Calculated properties

Task: estimate the optB88-vdW//rev-vdW-DF2 result for the reaction CoCp(CO)2(g) + 12 H2O(g) → Co(s) + 7 CO2(g) + 29/2 H2(g) (remark: this method missed its lab check, putting depositions too far uphill).
Answer: electronic energy of reaction 3.54 eV, free energy change of the reaction at 200 °C, 1 bar of each gas -3.05 eV, free energy change of the reaction at 300 °C, 1 bar of each gas -3.90 eV and free energy change of the reaction at 400 °C, 1 bar of each gas -4.79 eV